Simulation summary

We ran r²SCAN+rVV10 on bilayer ZrSe2 in antiparallel alignment as it slides from the AbC AcB to the AbC BaC configuration (P = 8 GPa along the layer normal, ABC notation starting at the bottom, uppercase for anion sites) (remark: not checked against measurements) and found that its γ_DW (shear, Frenkel-Kontorova) is 1.365 eV/nm, its tensile domain wall energy (Frenkel-Kontorova model) is 2.144 eV/nm and its Frenkel–Kontorova soliton width for a tensile wall is 3.35 nm.